| crystal | space group | system | theory | remark | result |
|---|---|---|---|---|---|
| Br3Cl3Cs2Pb2 | P-4m2, tetragonal | - | PBEsol | - | CBM effective mass 0.22 mₑ |
| InB7N8 | Cmm2 | - | PBE+D3(BJ) | - | mass density 3.184 g/cm^3; mean NN distance 1.492 Å; length of lattice vector a 5.315 Å; cell length b 12.98 Å; c lattice constant 4.573 Å; average In-site bond length (3 nearest neighbors) 1.869 Å |
| AlLiPtSn | F-43m, cubic | - | PBEsol | - | V/N 16.0 Å³/atom |
| Ag2Al2Co | R-3m, rhombohedral | no spin | PBE | - | V/N 15.2 Å³/atom |
| Hf3O8Si | Pmm2, orthorhombic | - | MACE-MPA-0 (machine-learned potential) | - | formation energy per atom -3.28 eV atom⁻¹ |
| α-CaAlF5 | C2/c | +4.5% shear strain between [001] and [010] | PBE+D3(BJ) | doubtful | hole effective mass (harmonic mean over directions) 5.491 mₑ |
| AgF6Li2V | P21/c, monoclinic | - | PBE+U | - | length of lattice vector a 5.523 Å; cell length b 5.310 Å; c lattice constant 9.895 Å; conventional-cell β 120.7 ° |
| MoSSe3V | P3m1, trigonal | on the lattice of WMoSSe3 | rVV10 | doubtful | density of states N(E) averaged over approximately EF ± 0.2 eV 0.150 states/eV per atom; DOS spin polarization near EF -32.10 %; largest local magnetic moment (spin contribution) 0.930 μ_B |